{"formula": "hydroxylated wurtzite ZnO(0001), with 5.6 bridging OH per nm²", "case": "surface Zn atom (bonded to 3 O, and to N of the adsorbate; 1.3 Å below the adsorbate-free surface's top heavy atom) beside intact adsorbed trisilylamine, coverage 0.92 per nm²", "xc": "PBEsol ΔSCF on r²SCAN+rVV10 geometries", "remark": "its lab check passed, but had no case like this; the slab has an unscreened polarization field; the slab's own field lowers the top's lines by roughly 0.2 eV against the substrate's; at best metastable, as a reacted form is lower; a bond of the surface opens", "core-level Zn 2p3/2 binding-energy shift (relative to the substrate's own line) [eV]": 0.39}